Computed values

When an O atom (bonded to 1 In and 2 Ga; 2.41 Å from the defect) at an O vacancy (charge +2; the missing O was bonded to 1 In, 2 Ga and 1 Zn; nearest metals In at 2.4 Å, Ga at 2.5 Å, Zn at 2.5 Å, Ga at 2.7 Å and Ga at 3.3 Å) in amorphous InGaZnO4 of low density (5.53 g/cm³) is calculated with LAK on r2SCAN geometries (remark: such values missed their lab check; a learned potential made the glass), the ¹⁷O NMR quadrupolar coupling parameter C_Q is 6.00 MHz.